Crystal	Symmetry	Method	Result
monoclinic C<sub>8</sub>H<sub>10</sub>N<sub>2</sub>	P2<sub>1</sub>/c, monoclinic	r2SCAN+rVV10	field gradient Vzz (N) -7.82 ×10²¹ V/m²; field gradient's asymmetry (N) 0.02; quadrupole coupling size (N) 3.86 MHz; highest NQR line (N) 2.92 MHz
orthorhombic La2 Pd1 Zn5	Cmcm, orthorhombic	r2SCAN	states at the Fermi level 0.58 per eV per atom